Computed values

Task: estimate the RPBE result for a near-interface Si dangling-bond defect (two Ge neighbors, one O neighbor) in HfO<sub>2</sub>/SiO<sub>2</sub>/strained Si<sub>0.75</sub>Ge<sub>0.25</sub>(001) (lattice-matched in plane to Si) (0.4 Å into the Si0.75Ge0.25 from interface 4, the lower (001) face of Si0.75Ge0.25 against SiO2, total charge 0, reaction: Si-H + HCl → Si-Cl + H2) (remark: one path at one site in one model; not checked against measurements).
Answer: reaction energy referenced to isolated reactants, with the products fully separated -0.50 eV

Task: estimate the HSE result for a Si dangling bond (backed by two Si and one O) near the interface of SiO2 on Si0.75Ge0.25(001) strained to Si (0.7 Å into the Si0.75Ge0.25 from interface 2, total charge 0, reaction: Si• + H2 → Si-H + H) (remark: one path at one site in one model; this method missed its lab check).
Answer: reaction energy referenced to isolated reactants, with the products fully separated 1.20 eV

Task: estimate the r2SCAN+rVV10 result for Si dangling bond back-bonded to two Si and one O near the interface of the HfO<sub>2</sub>/SiO<sub>2</sub>/Si(001) stack (0.6 Å into the Si from interface 1, the upper (001) face of Si against SiO2, total charge 0, reaction: Si• + H2 → Si-H + H) (remark: one path at one site in one model; the same calculation in HSE06 missed its lab check).
Answer: reaction energy referenced to isolated reactants, with the products fully separated 1.09 eV

Q: What does RPBE give for a Si dangling bond (backed by two Si and one O) near the interface of Hf0.5Zr0.5O2/SiO2 on Si(001) (0.5 Å into the Si from interface 4, the lower (001) face of Si against SiO2, total charge 0, reaction: Si• + H2 → Si-H + H) (remark: one path at one site in one model; the same calculation in HSE06 missed its lab check)?
A: The reaction energy referenced to isolated reactants, with the products fully separated is 1.09 eV.

Task: estimate the r2SCAN+rVV10 result for a Si dangling bond (backed by three Si) near the interface of Al2O3 on Si(001) (0.5 Å into the Si from interface 2, the lower (001) face of Si against Al2O3, total charge 0, reaction: Si• + HCl → Si-Cl + H) (remark: one path at one site in one model; not checked against measurements).
Answer: reaction energy referenced to isolated reactants, with the products fully separated 0.17 eV

Task: estimate the HSE result for a threefold-coordinated Ge atom with one dangling bond and three Ge neighbours, near the interface between GeO<sub>2</sub> and Ge(111) (0.9 Å into the Ge from interface 2, total charge 0, reaction: Ge• + H2 → Ge-H + H) (remark: one path at one site in one model; not checked against measurements).
Answer: reaction energy referenced to isolated reactants, with the products fully separated 1.44 eV

Task: estimate the r²SCAN result for a Ge dangling bond backed by two Si and one Ge near the interface of SiO<sub>2</sub> on relaxed Si<sub>0.5</sub>Ge<sub>0.5</sub>(001) (0.9 Å into the Si0.5Ge0.5 from interface 1, total charge 0, reaction: Ge• + HCl → Ge-Cl + H) (remark: one path at one site in one model; an end point may not be fully relaxed; not checked against measurements).
Answer: reaction energy referenced to isolated reactants, with the products fully separated 1.09 eV

Task: estimate the HSE result for an N dangling bond (backed by three Ga) near the interface of Si3N4 on the polar faces of GaN (1.0 Å into the GaN from interface 2, the N face, (000-1), of GaN against Si3N4, total charge 0, reaction: N• + H2 → N-H + H) (remark: one path at one site in one model; the dangling bond's spin starts on another atom; not checked against measurements).
Answer: reaction energy referenced to isolated reactants, with the products fully separated 0.25 eV

Task: estimate the r²SCAN result for a C dangling bond (backed by three Si, a C adatom over a second-layer C) near the interface of SiO2 on the polar faces of 4H-SiC (model 2) (0.5 Å into the amorphous SiO2 from interface 1, the Si face, (0001), of 4H-SiC against SiO2, total charge 0, reaction: C• + H2 → C-H + H) (remark: one path at one site in one model; the same calculation in HSE06 missed its lab check).
Answer: reaction energy referenced to isolated reactants, with the products fully separated 0.06 eV

Task: estimate the LC-ωPBE result for a Si dangling bond (backed by three Si, a model of the Pb1 centre) near the interface of SiO<sub>2</sub> on a Si(001) substrate (model #2) (1.1 Å into the Si from interface 2, total charge 0, reaction: Si• + H2 → Si-H + H) (remark: one path at one site in one model; the same calculation in HSE06 missed its lab check).
Answer: reaction energy referenced to isolated reactants, with the products fully separated 1.11 eV

Task: estimate the HSE result for a Ge dangling bond (backed by two Ge and one Si) near the interface of SiO2 on relaxed Si0.25Ge0.75(001) (0.5 Å into the Si0.25Ge0.75 from interface 2, total charge 0, reaction: Ge• + HF → Ge-F + H) (remark: one path at one site in one model; not checked against measurements).
Answer: reaction energy referenced to isolated reactants, with the products fully separated 1.14 eV

Task: estimate the HSE result for an As dangling bond (backed by two Ga and one As) near the interface of Al2O3 on As-terminated GaAs(001) (1.6 Å into the GaAs from interface 2, the lower As-terminated (001) face of GaAs against Al2O3, total charge 0, reaction: As-H + HF → As-F + H2) (remark: one path at one site in one model; an end point may not be fully relaxed; not checked against measurements).
Answer: reaction energy referenced to isolated reactants, with the products fully separated -0.04 eV

Q: What does HISS give for a Si dangling bond (backed by one Ge, one O and one Si) near the interface of HfO2/SiO2 on Si0.5Ge0.5(001) strained to Si (0.4 Å into the Si0.5Ge0.5 from interface 4, the lower (001) face of Si0.5Ge0.5 against SiO2, total charge 0, reaction: Si• + HF → Si-F + H) (remark: one path at one site in one model; not checked against measurements)?
A: The reaction energy referenced to isolated reactants, with the products fully separated is -0.41 eV.